Simulation summary

amorphous oxide of Ga and Zn in the atomic ratio 1:1, Ga atom (bonded to 4 O; 3.14 Å from the defect) at interstitial H (charge -1; as H on metal; nearest metals Zn at 1.7 Å, Zn at 1.7 Å, Ga at 3.1 Å, Ga at 3.2 Å and Ga at 3.4 Å)
functional: HSE06 on r²SCAN geometries
remark: such values missed their lab check; a learned potential made the glass; usually not the lowest form at this charge
⁷¹Ga quadrupole coupling constant (C_Q): 19.7 MHz

low-density non-crystalline InGaZnO$_4$ (mass density 5.24 g/cm³), Ga atom (bonded to 4 O; 3.33 Å from the defect) at an O vacancy holding one H (charge -1; as H on metal; the missing O was bonded to 2 In and 1 Zn; nearest metals In at 1.5 Å, In at 1.8 Å, Zn at 2.1 Å, Ga at 3.3 Å and Zn at 3.5 Å)
functional: DFT-r2SCAN
remark: such values missed their lab check; a learned potential made the glass; it may ionize in a larger cell; metals trap two of the electrons, and in HSE06 such forms are almost never as stable as charge +1
⁷¹Ga quadrupole coupling constant (C_Q): 25.7 MHz
asymmetry parameter of the nuclear quadrupole interaction: 0.32

amorphous oxide of Ga and Zn in the atomic ratio 5:1, Ga atom (bonded to 4 O; 1.99 Å from the defect) at an O vacancy (charge 0; the missing O was bonded to 3 Ga; nearest metals Ga at 1.5 Å, Ga at 1.5 Å, Ga at 2.0 Å, Ga at 3.2 Å and Zn at 3.3 Å)
functional: LAK on r²SCAN geometries
remark: such values missed their lab check; a learned potential made the glass
⁷¹Ga quadrupole coupling constant (C_Q): 26.1 MHz

amorphous In-Ga-Zn oxide (In:Ga:Zn = 1:2:1), Ga atom (bonded to 5 O; 3.63 Å from the defect) at an O vacancy (charge 0; the missing O was bonded to 1 In and 2 Zn; nearest metals Zn at 1.6 Å, In at 1.6 Å, Zn at 1.9 Å, Ga at 3.4 Å and Ga at 3.6 Å)
functional: LAK on r²SCAN geometries
remark: such values missed their lab check; a learned potential made the glass
⁷¹Ga quadrupole coupling constant (C_Q): 14.5 MHz